Simulation summary

When MgSnN2 [R3m] is calculated with PBE+D3, the min. optical phonon freq. at Γ (imag. as negative) is 106.7 cm-1. We ran SevenNet-0 (machine-learned potential) on cubic TiPbO3 [Pm-3m, No. 221] (starting from the Pm-3m structure) and found that its total-energy difference E − E_I4/m is 45.08 meV per atom.